When randomly distributed substitutional Ni on Si sites in cubic nickel disilicide (Fm-3m) (c = 5.8/100 per lattice site, or 9% relative to Si sites only) is calculated with DFT-PBEsol, the typical nearest-neighbour Ni–Ni separation is 2.47 Å, the typical nearest-neighbor distance from Ni to Si is 2.28 Å and the typical nearest-neighbour Si–Si separation is 2.64 Å.
We ran DFT-PBEsol on randomly placed Al atoms on Ni sites in NiAl (Pm-3m) (11.8 per 100 lattice sites, or 24% of the Ni sites) (remark: a cell changed shape, which a film might not allow) and found that its typical nearest-neighbour Ni–Ni separation is 2.78 Å, its typical nearest-neighbor distance from Ni to Al is 2.44 Å and its typical nearest-neighbour Al–Al separation is 2.63 Å.